Calculated properties

| Compound | Method | Remark | Reaction energy (each species adsorbed separately) [eV] |
|---|---|---|---|
| CH$_3$NH$_2$(ads) → CH$_2$NH$_2$(ads) + H(ads) on the Ru(0001) surface | RPBE//rev-vdW-DF2 | not checked against measurements | 0.11 |